We ran hybrid DFT (HSE06) on MgPt4NiPd3 in Fmm2 (remark: doubtful) and found that its energy of mixing ΔE_mix (reference states: MgPt₄Pd₄ and MgPt₄Ni₄, both in space group I4/mmm) is -33.55 meV atom⁻¹.